When GdO4Sb (I41/a, #88) is calculated with PBEsol (remark: doubtful: the cell is unstable against strain in DFT), the c11 is 241.6 GPa, the c12 is 131.0 GPa, the c13 is 75.93 GPa, the c33 is 201.4 GPa and the c44 is 29.94 GPa.

We ran r2SCAN on Cu3Ti (Pm-3m, #221) (remark: doubtful) and found that its c11 is 135.2 GPa.

We ran PET-MAD-S 1.6 (machine-learned potential) on Pd2Al (P63/mmc) (on the lattice of Pd2Pb) and found that its c11 is 32.99 GPa, its c12 is 94.70 GPa, its c13 is 36.89 GPa, its c33 is 108.0 GPa and its c44 is 6.60 GPa.

When AgAs2Sc3Te2 (P-4m2, #115) is calculated with PET-MAD-S 1.6 (machine-learned potential), the c11 is 37.21 GPa, the c12 is 126.2 GPa, the c13 is 34.54 GPa, the c33 is 31.70 GPa and the c44 is -8.91 GPa.

We ran r2SCAN on LaAsO3 (R3m) (on the lattice of LuAsO3) and found that its c11 is 154.8 GPa, its c12 is 276.3 GPa, its c13 is 120.7 GPa, its c33 is 7.37 GPa and its c44 is -14.16 GPa.

When CoCuTa2 (I4/mmm, #139) is calculated with EAM (force field), the c11 is 179.0 GPa, the c12 is 193.4 GPa, the c13 is 172.8 GPa, the c33 is 216.0 GPa and the c44 is 100.5 GPa.

When Co7Ni2Y3 (R-3m, #166) is calculated with r2SCAN (remark: doubtful), the c11 is 136.0 GPa, the c12 is 129.7 GPa, the c13 is 103.4 GPa, the c33 is 189.0 GPa and the c44 is -30.91 GPa.

When Cu6Si (R-3m, #166) is calculated with PET-OMAD-S (machine-learned potential), the c11 is 249.6 GPa, the c12 is 118.3 GPa, the c13 is 83.76 GPa, the c33 is 277.4 GPa and the c44 is 24.38 GPa.